Compound; Space group; Case; Method; Remark; Result
purple plague (AuAl2); Fm-3m; (001) top surface, current in that plane and perpendicular to [110], single crystal with fully diffuse surfaces; r²SCAN + a Boltzmann size-effect model; "not checked against measurements; its bulk resistivity comes from a calculation that missed its lab check"; "thin-film resistivity at 295 K and 5 nm thickness 15.1 μΩ·cm; thin-film resistivity at 295 K and 10 nm thickness 11.1 μΩ·cm; thin-film resistivity at 295 K and 20 nm thickness 8.63 μΩ·cm"
bare wurtzite ZnO(10-10); -; ligand transfer O* + CCl4 → O-CCl3* + Cl*, which hands Cl to a top Zn atom (originally bonded to 3 O), 1.34 nm² cell; r²SCAN+rVV10; "not checked against measurements; other bonds change too"; barrier height for the reverse reaction 3.43 eV
amorphous mixed oxide of indium, gallium and zinc in the atomic proportions 3:1:2; -; In atom (bonded to 6 O at 2.09 to 2.38 Å), defect-free, quenched sample 6; HSE06 on r²SCAN geometries; "such values missed their lab check, which had only other elements; a learned potential made the glass"; quadrupole coupling constant C_Q of ¹¹⁵In -290 MHz
amorphous Al2O3 with 7.2 OH per nm²; -; reaction O-H* + SiH3Me → O-SiH2Me* + H2 (SiH3Me = methylsilane), 1.11 nm² cell, gas at 10 Pa; transition-state theory on optB88-vdW//r²SCAN+rVV10; "r2SCAN+rVV10 missed its lab check on sticking probabilities; a higher saddle may lie on the way; includes a surface proton's move; one patch of a glass that a learned potential made; other bonds change too; the slab has a lower form"; "log10 of the site-normalised net rate (s⁻¹) at 150 °C, parallel reactions not considered -4.0; log10 of the site-normalised net rate (s⁻¹) at 250 °C, parallel reactions not considered -3.4; log10 of the site-normalised net rate (s⁻¹) at 350 °C, parallel reactions not considered -3.0; log10 of the site-normalised net rate (s⁻¹) at 450 °C, parallel reactions not considered -2.7"
a free-standing (100) film of 8 cation layers cut from tetragonal (P42/nmc) HfO2; -; indexed on a 3.6 × 3.6 × 5.2 Å cell, with 3 HF taken up on each face per 37 Å² cell; r²SCAN+rVV10; "not checked against measurements; it may have no barrier to the lower form; sensitive to the arrangement of H; only metastable; the k-mesh can miss a band edge"; electron affinity from the bulk CBM, averaged over both surfaces 2.65 eV
gas-phase reaction Ni(CO)3(PF3) → Ni(CO)3 + PF3; -; -; PBE0-D3(BJ); this method missed its lab check; "ΔH_diss(298 K) of the bond 110.4 kJ mol⁻¹; entropy of reaction at 298 K and 1 bar 165 J/(mol K)"
the gas-phase reaction AlCl3 → AlCl2 + Cl; -; -; rev-vdW-DF2//PBE0-D3(BJ); not checked against measurements; reaction enthalpy at 298 K 460.0 kJ mol⁻¹
hydroxylated monoclinic ZrO2(-111), with 4.5 bridging OH per nm²; -; "reaction [C6H6N]* + Ru(tmm)(CO)3 → [C6H6N]Ru(tmm)(CO)2* + CO (Ru(tmm)(CO)3 = tricarbonyl(trimethylenemethane)ruthenium) at a full inhibitor layer of aniline (bound by aniline + OH* → C6H6N* + H2O; 2.3 per nm²), 1.33 nm² cell, gas at 10 Pa"; transition-state theory on HSE06-D3(BJ)//r²SCAN+rVV10; "not checked against measurements; an unconfirmed saddle; with estimated vibrations"; "Arrhenius activation energy Ea with the adsorbed state as initial state, T = 250 °C 2.01 eV; log10 of the surface reaction rate constant relative to the adsorbed state, k in s⁻¹, T = 250 °C -6.3; base-10 logarithm of the reverse rate coefficient in s⁻¹ at 250 °C 8.4; log10 of the reaction probability per surface collision at 250 °C -15.3"
a single Mo adatom on one layer of pseudomorphic Pt on Ir(111); -; -; r²SCAN+rVV10; "functionals disagree on its spin; the added element's arrangement is assumed"; "dTS(ad–Pt), shortest, lowest-barrier hop 2.53 angstrom; elevation above the unadsorbed surface's outermost atom at the activated state of the easiest hop 2.10 angstrom; Bader charge at the saddle point of the lowest-barrier hop 0.80 e; absolute Hirshfeld spin moment of the adatom at the saddle point of the easiest hop 3.56 μ_B"
vacancy-compensated Sr-doped ZrO2 in the antipolar Pbca structure, 3.12% Sr on cation sites, 1.56% V_O on O sites; -; clamped to the polar phase's (111) plane at +3% biaxial strain, in its own lowest orientation, one quasi-random Zr31SrO63 cell; r²SCAN+rVV10; not checked against measurements; energy referenced to the polar Pca21 film 5.1 meV per formula unit
hydrogenated amorphous silicon nitride (SiN:H) with 20% H (modelled as Si44N62H26); -; reaction Si-N + HF → Si-F + H-N of one molecule with one Si-N bond, at one 1.8 Å bond picked as typical, with the attacked Si bonded to 4 N, and the leaving N to 3 Si at angles of 113° and 140° to the bond, at the transition state; r²SCAN+rVV10; "the glass is a bond-switching model; the attacked bond doesn't fully break; a higher saddle may lie on the way"; "imaginary frequency ωi of the unstable mode in an otherwise rigid glass 44 cm⁻¹; Si–N distance (attacked atom to leaving atom) 1.94 angstrom; Si–F distance (attacked atom to the molecule's F) 2.26 angstrom; internuclear distance r from the transferred H to the F of the attacking molecule 1.44 angstrom; d(N_leaving–H_transferred) 1.10 angstrom"
cyclo-CH2CH2CH2CH2CHCH adsorption structure on Ru(0001); -; -; detailed balance with unit sticking on r²SCAN+rVV10//rev-vdW-DF2; the same calculation in rev-vdW-DF2 missed its lab check on binding energies; "log10 of the desorption rate constant in s⁻¹ at 200 °C -2.0; log10 of the desorption rate constant in s⁻¹ at 300 °C 1.3; log10 of the desorption rate constant in s⁻¹ at 400 °C 3.7"
HZO; P-1, No. 2; W_{i} center, an ordered alloy, with the pure elements as reservoirs; DFT-HSE06; "a lower state may be missing; a hybrid suits this metal reservoir poorly; not checked against measurements"; "midgap formation energy 3.98 eV; preferred defect charge q with the electron chemical potential at mid-gap 3 e; ΔEf(q = +5) with the Fermi energy at the VBM -8.49 eV; ΔEf(q = +4) with the Fermi energy at the VBM -6.61 eV; ΔEf(q = +3) with the Fermi energy at the VBM -4.20 eV; ΔEf(q = +2) with the Fermi energy at the VBM -1.03 eV"
clean Si(001)-2×1; -; reaction N (adatom) + Si (top layer) → N (top layer) + Si (adatom) (an adatom's exchange into the top layer), 2.36 nm² cell; transition-state theory on HSE06-D3(BJ)//r²SCAN+rVV10; "not checked against measurements; a bare dimer is flat rather than buckled in some state; its electronic state is in doubt"; "log10(k/s⁻¹) at 400 °C 5.0; log10(k/s⁻¹) at 600 °C 6.8; log10(k/s⁻¹) at 800 °C 8.0; log10(k/s⁻¹) at 1000 °C 8.8"
β-silicon nitride; -; Zn_{Si} center, charge -2, no free-carrier scattering, 1e20 defects/cm³; r²SCAN + T-matrix and Boltzmann transport; "this method missed its lab check on dopants that give free carriers; the defect's scattering is probably a little low; this method makes the pure crystal's conductivity far too high"; "average inverse phonon lifetime due to defects at 2 THz 1.3 ns⁻¹; average inverse phonon lifetime due to defects at 3 THz 27 ns⁻¹; average inverse phonon lifetime due to defects at 4 THz 130 ns⁻¹; average inverse phonon lifetime due to defects at 6 THz 160 ns⁻¹; average inverse phonon lifetime due to defects at 8 THz 170 ns⁻¹; average inverse phonon lifetime due to defects at 12 THz 140 ns⁻¹"
α-germanium; -; Te_{Ge} center, charge +2, no free-carrier scattering, 1e20 defects/cm³; PBEsol (partly with r²SCAN force constants) + T-matrix and Boltzmann transport; "the same calculation in r2SCAN missed its lab check on dopants that give free carriers; from a small supercell, whose images affect the defect strongly; the host's gap nearly or wholly closes in this functional"; "phonon heat conductivity at a temperature of 200 K 54.5 W/mK; phonon heat conductivity at a temperature of 400 K 28.3 W/mK; phonon heat conductivity at a temperature of 600 K 18.8 W/mK"
gaseous AsF5; -; name: arsenic pentafluoride; binary-encounter-Bethe (BEB) theory on Hartree-Fock orbitals with an ωB97M-V threshold; "not checked against measurements; its ionization threshold is unsure"; "maximum total electron-impact ionization cross section 7.05 Å²; electron energy at the ionization cross section maximum 126 eV"
gaseous V(NEtMe); -; name: (ethylmethylamido)vanadium; ωB97M-V without VV10//ωB97X-D3(BJ); -; dipole moment 0.60 D
RuAl; Pm-3m; W on Ru's site at the antiphase boundary on (110), with a shift of 1/2[1-11], after sliding sideways from the ideal structure; DFT-r2SCAN; -; "dNN(W), site closest to fault plane 2.599 angstrom; nearest-neighbor distance of W far from the fault 2.741 angstrom; relaxation volume Ω_rel in the bulk-like region distant from the fault 4.4 Å3"
SrMg; Pm-3m, No. 221; r2SCAN structure; HSE06 + Boltzmann transport with a constant mean free path; not checked against measurements; "three-axis average of the transverse orbital MR at a field-mean free path product of 100 T nm 1.8 %; three-axis average of the transverse orbital MR at a field-mean free path product of 1000 T nm 34 %; longitudinal orbital MR ratio [ρ(B) − ρ(0)]/ρ(0) at Bℓ = 100 T nm, three-axis mean 0.39 %; longitudinal orbital MR ratio [ρ(B) − ρ(0)]/ρ(0) at Bℓ = 1000 T nm, three-axis mean 6.1 %"
one Al atom on free-standing pristine monolayer h-BN, at 4% biaxial tension; -; -; HSE06+rVV10 on r²SCAN+rVV10 geometries; not checked against measurements; cross-layer diffusion barrier starting at the landing site 4.84 eV
ferroelectric Pca2_1 Hf0.5Zr0.5O2(001) film sandwiched between W(110) electrodes under short-circuit conditions; -; 8 cation planes thick, ordered alloy, bcc W strained to fit the film, single domain, polarization counted from cubic fluorite, with Si in place of all the outermost cations at its top interface, at the top electrode; r²SCAN+rVV10; "this method missed its lab check; an interface reacted; includes any change in the interface's bonding"; "electron barrier change ΔΦn upon polarization switching (away from the electrode minus toward it) 0.50 eV; change in electron barrier height on polarisation reversal (away from the electrode minus towards it, rescaled to a thick film) 0.50 eV; effective screening length λ_eff 0.041 angstrom"
Co(0001) with adsorbed CH3C(CH2)OH; -; -; r²SCAN+rVV10//rev-vdW-DF2; the same calculation in rev-vdW-DF2 missed its lab check on binding energies; "ΔG_ads (harmonic approximation, 200 °C, 10 Pa) 0.01 eV; ΔG_ads (harmonic approximation, 300 °C, 10 Pa) 0.29 eV; ΔG_ads (harmonic approximation, 400 °C, 10 Pa) 0.56 eV"
ZnCl2(s); Pna21; etch reaction ZnCl2(s) + HNMe2(g) → ZnCl(NMe2)(g) + HCl(g); RPBE//r²SCAN+rVV10; only r2SCAN+rVV10 has a lab check's verdict; energy of the overall reaction per atom removed 1.71 eV
F diffusion toward the bulk at the Si-terminated (111) surface of C54 TiSi2; -; axes a < b < c, 1.5 F atoms/nm², from its most stable site on the surface to that up to 2.15 Å deep; BEEF-vdW + harmonic transition-state theory on rescaled rev-vdW-DF2 geometries and vibrations; "not checked against measurements; the clean surface is partly reconstructed"; "log₁₀(k/s⁻¹) at 200 °C -23.3; log₁₀(k/s⁻¹) at 300 °C -17.2; log₁₀(k/s⁻¹) at 400 °C -12.8"
gas-phase reaction Zr(CH3)2Cp2 → ZrCp2 + C2H6; -; -; optB88-vdW//PBE0-D3(BJ); not checked against measurements; reaction enthalpy at 298 K 173.2 kJ mol⁻¹
diamond cubic silicon; Fd-3m, No. 227; (As_{Si} + Pt_{Si}) complex, charge 0, spin 1/2, about Cs symmetry; PBEsol on HSE06 geometries; -; "net unpaired spin on all arsenic atoms combined 0.02 electrons; net unpaired spin on all platinum atoms combined 0.17 electrons; net unpaired spin on all silicon atoms combined 0.81 electrons"
amorphous InGaZnO4 generated with a cooling rate of 270 K/ps; -; "O atom (bonded to 1 Ga and 3 Zn; 2.97 Å from the defect) at interstitial H (charge -1; as H on metal; nearest metals Zn at 1.7 Å, In at 1.9 Å, Zn at 2.6 Å, Ga at 2.8 Å and Ga at 3.0 Å)"; HSE06 on r²SCAN geometries; "such values missed their lab check; a learned potential made the glass; usually not the lowest form at this charge"; oxygen-17 quadrupolar coupling C_Q -3.82 MHz
(111) facet of SrF2; -; reaction Sr* + F* + Hacnac(g) → Sr(acnac)* + HF(g) (acnac = 4-iminopent-2-en-2-olate) at a top Sr atom (originally bonded to 7 F), 1.29 nm² cell; rev-vdW-DF2//r²SCAN+rVV10; not checked against measurements; ΔE_uptake of the ligand 0.97 eV
asymmetric 35.4° grain boundary (1 -4 1)/(-11 -4 5) (Σ27) in CsCl-type OsAl; -; -; LAK + Landauer transport; the same calculation in r2SCAN missed its lab check on pure metals' clean boundaries; "resistance-area product 1.97 fΩ m²; mean electron reflection probability for incidence from the (1 -4 1) grain 71.7 %; mean electron reflection probability for incidence from the (-11 -4 5) grain 72.3 %; G/A (Landauer) 0.3664 ×10¹⁵ S/m²"
reaction Rh(cod)(Cp)* → Rh(cyclo[CH2CH2CHCHCH2CHCHCH])(Cp)* + H* on Rh(111) precovered with 5.1 H per nm²; -; 1.57 nm² cell, cod: 1,5-cyclooctadiene; RPBE//rev-vdW-DF2; any barrier to entering the layer is left out; apparent activation energy relative to the gas-phase reactant 1.21 eV
amorphous SiO2 with 4.1 OH per nm²; -; "reaction O-[C4H12NSi]* + WF6 → O-WF5* + [C4H12NSi]F at a full inhibitor layer of bis(dimethylamino)dimethylsilane (bound by SiMe2(NMe2)2 + H* → SiC4H12N* + C2H7N; 2.1 per nm²), less one molecule per cell,, 1.45 nm² cell, gas at 10 Pa"; transition-state theory on HSE06-D3(BJ)//r²SCAN+rVV10; "not checked against measurements; one patch of a glass that a learned potential made; the reference layer relaxed to a lower form; the slab has a lower form; with estimated vibrations"; "log10 of the site-normalised net rate (s⁻¹) at 250 °C, parallel reactions not considered -18.0; log10 of the site-normalised net rate (s⁻¹) at 400 °C, parallel reactions not considered -14.1; log10 of the site-normalised net rate (s⁻¹) at 550 °C, parallel reactions not considered -11.6"